{"formula": "gallium mononitride", "case": "pair made of the Be interstitial and Mn substituting for Ga (Be_{i}–Mn_{Ga}), charge +2, Cs symmetry, local vibrational mode: the 2nd highest of 7", "xc": "r²SCAN", "fraction of the mode's kinetic energy localized on the defect's Be atom": 0.61, "mode kinetic energy fraction on N at 1.68 Å from the defect Be atom (higher value of 2 such neighbors)": 0.12, "proportion of the vibrational mode's kinetic energy carried by an N neighbour 1.68 Å away from the Be of the defect (lesser share of 2 such neighbours)": 0.11, "inclination to the c axis of the motion of the beryllium atom in the defect [°]": 90}